| crystal | system | method | remark | segregation energy from the 6th to the 3rd atomic layer, negative if favorable [eV] |
|---|---|---|---|---|
| Cl-terminated Si(110) | neutral S atom on Si's site, 1.25 nm² cell | RPBE//r2SCAN+rVV10 | r2SCAN+rVV10 missed its lab check; includes a rearrangement of the surface; includes the strain of a crowded layer; the dopant has lost some of that site's bonds | -0.09 |